crystal & space group & system & method & result \\
\hline
GaAl3N3As & P3m1 & (11-20) surface, 8.2 Å film & HSE03+SOC & computed E$_{g}$ (direct) 0.841 eV \\
beta-Si3N4 & P63/m & Pd substituting for Si, 1 in 18 & r2SCAN & substitution energy E$_{sub}$ 8.96 eV \\
La$_{2}$Ir & P-3m1, trigonal & - & SCAN+rVV10 & density of states within about 0.4 eV of the Fermi energy 0.755 states/eV per atom \\
Cs2TiBr5I & I4mm & (100) surface, 11.5 Å film & PBEsol & valence band maximum below the vacuum level 6.02 eV \\
Sc2RuCo & Fm-3m & (110) surface, 11.0 Å film & PET-OMat-S (machine-learned potential) & surface energy 1.73 J/m² \\
K4AgCl5 & I4 & (100) surface, 9.5 Å film & PET-MAD-S 1.6 (machine-learned potential) & surface energy 0.20 J/m² \\
Nb$_{7}$WCo$_{16}$ & P-43m, cubic & - & r2SCAN+rVV10 & density of states within about 0.4 eV of the Fermi energy 1.447 states/eV per atom \\
Hf$_{2}$VCN$_{2}$ & P3m1, trigonal & - & MACE-MPA-0 (machine-learned potential) & formation energy per atom -1.30 eV atom⁻¹ \\
TaPt$_{2}$Ni & Pmmn, orthorhombic & (1 0 0) surface, thickness t = 11.0 Å & HSEsol+SOC & computed bandgap energy 0.00 eV \\
Sr$_{2}$Pt$_{2}$In & C2/c, monoclinic & (0 1 0) surface, thickness t = 11.9 Å & HSE06 & density of states within about 0.2 eV of the Fermi energy 0.341 states/eV per atom \\
Pt2Se3Te & Pm & sheet, 3 layers & r2SCAN-L & density of states within about 0.2 eV of the Fermi energy 0.186 states/eV per atom \\
Zr3TiV6Ir2 & R3m & - & r2SCAN+SOC & density of states within about 0.4 eV of the Fermi energy 0.757 states/eV per atom; ΔH$_{mix}$ relative to Zr$_{2}$V$_{3}$Ir (R-3m) and Ti$_{2}$V$_{3}$Ir (R-3m) 6.541 meV/atom \\